DFT results

monoclinic Pu2Na3SbTe6 (space group C2/m) was studied in r²SCAN+rVV10, where its mean atomic volume equals 32 Å^3/atom.
Within r2SCAN meta-GGA, Ca3Si5 (space group Fdd2) is found to have a mean atomic volume of 22 Å^3/atom.
Within r2SCAN meta-GGA, cubic Tl3O4 (space group Fd-3m) is found to have a mean atomic volume of 16 Å^3/atom.
Within r²SCAN+rVV10, monoclinic NpRb3Cl7 (space group Cm) is found to have a mean atomic volume of 33 Å^3/atom.
Within r2SCAN meta-GGA, FeTh8S17 (space group C2/m) is found to have a mean atomic volume of 24 Å^3/atom.
Within r²SCAN+rVV10, TlCePdSe3 (space group P21/m) is found to have a mean atomic volume of 28 Å^3/atom.
Within r2SCAN meta-GGA, rhombohedral In4MnPbS8 (space group R3m) is found to have a mean atomic volume of 24 Å^3/atom.
monoclinic Hf4Te5S (space group C2/m) was studied in r²SCAN+rVV10, where its mean atomic volume equals 26 Å^3/atom.
Within r2SCAN meta-GGA, La3YIr8 (space group R3m) is found to have a mean atomic volume of 19 Å^3/atom.
monoclinic PuUK2N4 (space group P2/m) was studied in r2SCAN meta-GGA, where its mean atomic volume equals 17 Å^3/atom.
Within r2SCAN meta-GGA, orthorhombic RuMoB (space group Pnma) is found to have a mean atomic volume of 12 Å^3/atom.
Within r2SCAN meta-GGA, monoclinic Al3GaCu6 (space group P21/m) is found to have a mean atomic volume of 13 Å^3/atom.
tetragonal In8Ni3Mg4 (space group P-4m2) was studied in r2SCAN meta-GGA, where its mean atomic volume equals 21 Å^3/atom.
Within r²SCAN+rVV10, PaOSI (space group R3m) is found to have a mean atomic volume of 23 Å^3/atom.
monoclinic MgCa3Ba6 (space group P21/m) was studied in r2SCAN meta-GGA, where its mean atomic volume equals 54 Å^3/atom.
monoclinic RuNi4Co (space group C2/m) was studied in r2SCAN meta-GGA, where its mean atomic volume equals 11 Å^3/atom.